First-principles data

[r2SCAN+U] K2NaVOF5 [I4mm, no. 107]: conduction-band effective mass parallel to the ab plane = 24 mₑ, electron effective mass along the c axis = 17 mₑ